- Ru(0001) surface with a full monolayer of hydrogen adsorbed at fcc sites, tetrakis(dimethylamido)hafnium adsorbed, 1.01 nm² periodic slab model: transition-state theory on optB88-vdW//r2SCAN+rVV10 (remark: not checked against measurements; another reaction may be faster) Arrhenius activation energy of molecular desorption at 250 °C 1.09 eV, log10 of the rate constant for non-dissociative desorption in s⁻¹ at 150 °C 7.1, log10 of the rate constant for non-dissociative desorption in s⁻¹ at 250 °C 9.7, log10 of the rate constant for non-dissociative desorption in s⁻¹ at 350 °C 11.3, log10 of the rate constant for non-dissociative desorption in s⁻¹ at 450 °C 12.5